DFT results

Within r²SCAN+rVV10, cubic LuNiSb (110) covered by tetragonal BaSrTi2O6 (100) [perovskite (110)] is found to have a separation work of 1.81 J/m^2, a shortest film–substrate distance of 2.01 Å and a dipole potential step across the interface of 0.13 eV.